DFT results

| Formula | Space group | Case | Theory | Remark | Result |
|---|---|---|---|---|---|
| tetragonal (P42/nmc) ZrO2 with La on 6.25% of the cation sites, compensating vacancies on 1.56% of the O sites and uncompensated vacancies on 3.12% of the O sites | - | stress-free, one quasi-random Zr30La2O61 cell | HSE06 | not checked against measurements | average ion-clamped dielectric constant ε∞ 5.03 |
| a-HfO₂ (6.7 OH/nm²) | - | reaction C5H7O2* + H2 → Hacac + H* at a full inhibitor layer of acetylacetone (enol) (bound by Hacac + OH* → C5H7O2* + H2O; 3.3 per nm²), 1.19 nm² supercell, gas pressure 10 Pa | transition-state theory on rev-vdW-DF2//r2SCAN+rVV10 | r2SCAN+rVV10 missed its lab check on layers' densities and losses; a lower path may exist; no saddle was found; one patch of a glass that a learned potential made | log10 γ (γ = reaction probability per collision) at 250 °C -17.5 |
| the reaction CH3CH2I* → CH2CH2I* + H* on Cu(111) | - | - | harmonic transition-state theory on r2SCAN+rVV10//rev-vdW-DF2 | the same calculation in rev-vdW-DF2 missed its lab check on barriers; a reactant or product has no intact minimum | log10 of the forward rate constant in s⁻¹ at 200 °C -5.2; log10 of the forward rate constant in s⁻¹ at 300 °C -2.1; log10 of the forward rate constant in s⁻¹ at 400 °C 0.1; reactive sticking coefficient at 300 °C (log10) -10.8 |
| non-crystalline InGaZnO₄ formed by cooling at 270 kelvin per picosecond | - | Zn atom (bonded to 5 O at 2.00 to 2.43 Å), non-defective cell, melt-quench realization 6 | r2SCAN with semicore states | such values missed their lab check; a learned potential made the glass | C_Q(⁶⁷Zn) 22.3 MHz |
| w-CoO(0001) with a bridging OH density of 5.7 × 10¹⁴ cm⁻² (Co native oxide model) | - | bis(ethylcyclopentadienyl)ruthenium adsorbed on a full inhibitor layer of acetic acid (bound by AcOH + OH* → C2H3O2* + H2O; 5.7 per nm²), less one molecule per cell,, A = 1.40 nm² per cell | optB88-vdW//r2SCAN+rVV10 | not checked against measurements; this method nearly closes the oxide's gap | energy of molecular adsorption, with negative values meaning bound -1.00 eV |
| amorphous In-Ga oxide (In:Ga = 3:1) | - | O atom (bonded to 1 In and 2 Ga; 3.89 Å from the defect) at an O vacancy holding one H (charge -1; as H on metal; the missing O was bonded to 2 In and 1 Ga; nearest metals In at 2.0 Å, In at 2.0 Å, In at 3.4 Å, In at 3.4 Å and In at 3.5 Å) | LAK on r2SCAN geometries | such values missed their lab check; a learned potential made the glass; metals trap two of the electrons, and in HSE06 such forms are almost never as stable as charge +1 | nuclear quadrupole coupling constant C_Q of ¹⁷O 4.67 MHz |
| uncovered (010) face of NiSi in the Pnma axis convention where b is the smallest lattice constant | - | etch step CH3Cl(g) → CH3 (on 1 Si) + Cl (on 1 Si) (CH3Cl breaking its C-Cl bond), surface area of 1.13 nm² per cell | r2SCAN+rVV10 | the surface is metastable, as it has a lower form | ΔZPE_ads (before reaction) 0.03 eV; zero-point energy correction to the reaction energy, from separated reactants to product 0.00 eV |
| the reaction SiClF* → SiF* + Cl* on Si-terminated CoSi2(111) | - | - | harmonic transition-state theory on optB88-vdW//rev-vdW-DF2 | the same calculation in rev-vdW-DF2 missed its lab check on barriers | log10 of the forward rate constant in s⁻¹ at 200 °C 4.1; log10 of the forward rate constant in s⁻¹ at 300 °C 5.6; log10 of the forward rate constant in s⁻¹ at 400 °C 6.6; log10 of the reverse rate constant in s⁻¹ at 300 °C, per site at unit coverages 8.2 |
| OsO₂⁻ formation by electron attachment to gas-phase OsO₂F with loss of a neutral fluorine atom | - | - | B2GP-PLYP-D3(BJ)//ωB97X-D3(BJ) | not checked against measurements | thermochemical reaction threshold ΔE(0 K) 2.22 eV |
| bare Ru(0001) surface | - | reaction Ru(dmbd)(CO)3 → Ru(dmbd)(CO)3* (between the inhibitors; Ru(dmbd)(CO)3 = tricarbonyl(2,3-dimethylbutadiene)ruthenium) at a full inhibitor layer of butanal (bound by butanal → C4H7O* + ½ H2; 3.8 per nm²), less one molecule per cell,, A = 1.57 nm² per cell | rev-vdW-DF2//r2SCAN+rVV10 | not checked against measurements; the inhibitors move aside, over an unknown barrier; the top may be a constrained point on the way into the layer | ΔETS (vs. separated reactants) 0.59 eV; reaction barrier from the adsorbed state 1.29 eV |
| fcc Rh(111)/Rh(111) interface with 3.6 × 10¹⁴ H atoms/cm² between the two sides | - | stack given from the bottom upwards, close-packed rows parallel, two leads in alignment | r2SCAN | an idealized interface | Q_Bader/A of the H -0.3 e/nm² |
| beta-Si3N4 | P63/m | Si on N's site next to interstitial O, charge 0, spin 1/2, on the N site with 3 Si at a mean 1.74 Å, about C1 symmetry, nucleus: Si with 4 N at 1.71 to 1.74 Å, 3.44 Å from the atom with the most spin | HSE06 | this charge is never the stable one | N↑ − N↓ in the atom's Voronoi cell 0.002 electrons; atomic s spin population ρs (PAW sphere) 0.001 electrons |
| silanol-terminated SiO₂ (α-cristobalite, (101) face) with 4.9 single ≡Si–OH sites per nm² | - | surface O atom (bonded to H and Si, and to Al of the adsorbate; level with the adsorbate-free surface's top heavy atom) beside the adsorbed product of the step O-AlMe(OiPr)* + H → O-Al(OiPr)* + CH4 (earlier: AlMe2(OiPr) monomer binds at O-H and loses Me as CH4), surface coverage 0.61 nm⁻² | PBEsol ΔSCF on r2SCAN+rVV10 geometries | its lab check passed, but had no case like this; the product may have lower forms | O 1s BE (vs. E_vac of the adsorbate-free surface, one-point calibration to experiment) 539.74 eV; O 1s binding energy shift relative to the substrate peak 1.80 eV |
| the Σ3 (55-1)/(117)[1-10] asymmetric tilt grain boundary in rock-salt TiC | - | - | LAK + Landauer transport | the same calculation in r2SCAN missed its lab check on pure metals' clean boundaries | specific resistance (resistance × area) 19.4 fΩ m²; mean electron reflection probability for incidence from the (551̄) grain 86.4 %; mean electron reflection probability for incidence from the (117) grain 85.8 %; area-normalized Landauer conductance 0.04444 ×10¹⁵ S/m² |
| interstitial Ni impurity in hydrogenated silicon carbonitride dielectric (amorphous SiCN:H, [H] = 39 at.%) | - | q = -1 e, Fermi level in mid-gap, arithmetic mean over the global-minimum sites of the cells | HSE06 on r2SCAN geometries | not checked against measurements; the glass is a bond-switching model | insertion energy relative to an isolated Ni atom -1.42 eV |
| SiO₂ film on the Si(110) substrate | - | Si atom (bonded to 4 Si at 2.35 to 2.36 Å; 8.6 Å into the Si from the interface) in a stack | r2SCAN ΔSCF on HSE06 geometries | atoms' shifts narrowly missed their lab check; one small model of the interface; the frozen core made Si's shifts 12% too large in test molecules | ΔEB(Si 2p) referenced to the average line position inside the silicon 0.00 eV |